Within r2SCAN+rVV10, the reaction Ru(dmbd)(CO)3 → C9H9O3Ru* + H* (by C-H scission; Ru(dmbd)(CO)3 = tricarbonyl(2,3-dimethylbutadiene)ruthenium) at a full inhibitor layer of bis(dimethylamino)dimethylsilane (bound by SiMe2(NMe2)2 → SiC6H17N2* + ½ H2; 1.9 per nm²) on bare ruthenium(0001) (1.57 nm² periodic slab model) (remark: an unconfirmed saddle; the inhibitors move aside, over an unknown barrier) is found to have a reacting C-H distance at the transition state of 1.62 angstrom, a reacting H-Ru distance at the transition state of 2.17 angstrom and a reacting C-Ru distance at the transition state of 2.52 angstrom.
The reaction Hf(NMe2)4 → C8H23HfN4* + H* (by C-H scission; Hf(NMe2)4 = tetrakis(dimethylamido)hafnium) at a full inhibitor layer of acetic acid (bound by AcOH → C2H3O2* + ½ H2; 7.4 per nm²) on bare W(110) (1.48 nm² cell) was studied in r2SCAN+rVV10 (remark: the inhibitors move aside, over an unknown barrier), where its reacting C-H distance at the transition state equals 1.61 angstrom, its reacting H-W distance at the transition state equals 1.92 angstrom and its reacting C-W distance at the transition state equals 3.15 angstrom.
Within r2SCAN+rVV10, the reaction Hf(NMe2)4 → C8H23HfN4* + H* (by C-H scission; Hf(NMe2)4 = tetrakis(dimethylamido)hafnium) at a full inhibitor layer of thiophene (bound by thiophene → C4H3S* + ½ H2; 4.7 per nm²) on bare copper(111) (1.48 nm² periodic slab model) (remark: an unconfirmed saddle; the inhibitors move aside, over an unknown barrier) is found to have a reacting C-H distance at the transition state of 1.72 angstrom, a reacting H-Cu distance at the transition state of 1.70 angstrom and a reacting C-Cu distance at the transition state of 2.89 angstrom.